DFT results

Within HSE06 hybrid DFT, Al<sub>4</sub>WO<sub>8</sub> (P2<sub>1</sub>/c) is found to have a volume of 9.0 Å³/atom.
VCu<sub>2</sub>Zn (I4/mmm) was studied in r2SCAN meta-GGA, where its volume equals 12.6 Å³/atom.